DFT results

| Crystal | Symmetry | System | Method | Result | observed |
|---|---|---|---|---|---|
| Sn2HfS6 | R-3, no. 148 | at a pressure of 2 GPa | r2SCAN+D3(BJ) | calculated Eg^dir 1.260 eV | - |
| ZnBeSe2 | Pna21, no. 33 | at a pressure of 6 GPa | TASK | calculated Eg^dir 4.159 eV | - |
| irarsite (IrAsS) | P213, no. 198 | - | HSE06 | calculated Eg^dir 3.053 eV | - |
| Tl2Au2I3Br5 | P1, no. 1 | ε_biax = +3% in the (001) plane, all other strains zero | rVV10 | calculated Eg^dir 0.560 eV | - |
| SnGeSiN4 | Imma | - | HSE06 | calculated Eg^dir 2.204 eV | - |
| InAl3N4 | Pm | -2% biaxial strain in the (010) plane | DD-RSH-CAM | calculated Eg^dir 4.210 eV | - |
| Al5InP4As2 | P3m1, no. 156 | using the InAl5P4Sb2 cell parameters | HSE06 | calculated Eg^dir 1.633 eV | - |
| KRbMg2Bi2 | P4mm | - | evGW0@r2SCAN | calculated Eg^dir 1.260 eV | - |
| titanium dioxide (TiO2) | Pmmn, no. 59 | - | HSE06 | calculated Eg^dir 4.696 eV | TiO2 (anatase, I41/amd): smallest direct gap 3.5 eV |
| YSrNO | P4/mmm, no. 123 | - | AM05 | calculated Eg^dir 0.627 eV | - |
| GaSbSe4 | P-42c, no. 112 | - | optB88-vdW | calculated Eg^dir 1.016 eV | - |
| CaMg2I6 | C2/m, no. 12 | - | r2SCAN+D4 | calculated Eg^dir 4.112 eV | - |
| RhAgCdH6 | F-43m, no. 216 | - | HSE06 | calculated Eg^dir 4.029 eV | - |
| potassium phosphide (K3P) | P63/mmc, no. 194 | - | TPSSh | calculated Eg^dir 0.805 eV | - |
| ordered Ge0.5Si0.5C | P-6m2, no. 187 | at a pressure of 6 GPa | TM | calculated Eg^dir 1.517 eV | - |
| ScMgTlCl6 | P312, no. 149 | - | HSE06 | calculated Eg^dir 5.032 eV; directional harmonic mean hole mass ⟨1/mh*⟩⁻¹ 0.739 m_e; G_VRH 7.97 GPa; VRH Young's modulus 20.91 GPa; elastic stiffness constant C11 40.82 GPa; elastic stiffness constant C12 17.90 GPa | - |